Simulation summary

MoReS3Te (P3m1), neutral Te interstitial, 24-atom cell, from the pure elements | DFT (PBEsol) (remark: doubtful: it includes the strain energy of another functional's geometry) | ΔEf 3.61 eV
zinc aluminum selenide (I-4), neutral zinc-site vacancy, 35-atom supercell, elemental reference states | DFT (PBE) | ΔEf 3.28 eV